Computed values

KBaSiTe<sub>3</sub> (C2/m, no. 12)
functional: DFT-r2SCAN
V/N: 42 Å³ per atom

FeGe (P4/mmm, no. 123), (110) face
functional: DFT-r2SCAN
vacuum work function: 4.3 eV

RbHf<sub>2</sub>Zr<sub>2</sub>N<sub>5</sub> (P6<sub>3</sub>/mmc, no. 194)
functional: DFT-r2SCAN
B<sub>0</sub>: 173 GPa

Sr3Sc4Zn10 (P-6m2)
functional: r2SCAN+rVV10
D<sub>calc</sub>: 4.68 g/cm³
decomposition energy ΔE<sub>d</sub> (compound minus competing phases): 15 meV/atom
cohesive energy of the solid: 2.67 eV atom⁻¹
total DOS at the Fermi energy: 0.58 per eV per atom

Pt8Pb (P-3m1), no spin
functional: DFT-r2SCAN
B<sub>0</sub>: 227 GPa

Ag3PSe4 (Pmn21), (120) surface
functional: DFT-r2SCAN
remark: perhaps lowered by a distortion
surface energy: 0.2 J/m2

GaF (Fm-3m, no. 225)
functional: DFT-r2SCAN
total magnetic moment per atom: 0.0 μB per atom

Co2BeSi (Fm-3m)
functional: DFT-r2SCAN
total magnetic moment per atom: 0.0 μB per atom

CrVO4-type InPO<sub>4</sub> (Cmcm, no. 63), carriers: electrons
functional: DFT-HSE06
remark: or more
minimum vertical separation between the two lowest conduction bands near the CBM (HSE06): 3 eV

Sn<sub>2</sub>SiSe<sub>4</sub> (Pnma, no. 62)
functional: DFT-r2SCAN
total magnetic moment per atom: 0.0 μB per atom

AcNbO<sub>4</sub> (I4<sub>1</sub>/a, no. 88)
functional: DFT-r2SCAN
D<sub>calc</sub>: 6.94 g/cm³
decomposition energy ΔE<sub>d</sub> (compound minus competing phases): -104 meV/atom
cohesive energy of the solid: 6.96 eV atom⁻¹

NbNi<sub>5</sub>Cu<sub>2</sub>Te<sub>2</sub> (I4/mmm, no. 139)
functional: DFT-r2SCAN
elastic shear modulus: 32 GPa
Young's modulus (Y): 88 GPa

LiMg2AlTe4 (I-42m)
functional: r2SCAN+rVV10
elastic shear modulus: 14 GPa
Young's modulus (Y): 36 GPa

Tl2HgCdInTa3O14 (C2/c)
functional: DFT-PBEsol
elastic shear modulus: 62 GPa
Young's modulus (Y): 163 GPa

Mn<sub>3</sub>(AsO<sub>4</sub>)<sub>2</sub> (P2<sub>1</sub>/c, no. 14)
functional: r2SCAN+U
largest atomic magnetic moment: 4.28 μB
net magnetization: 0.00 T
energy change from FM to the most stable non-FM ordering: -15 meV per magnetic atom

Mn<sub>4</sub>RuSiB<sub>2</sub> (I4/mcm, no. 140), (213) face
functional: DFT-r2SCAN
surface energy: 2.2 J/m2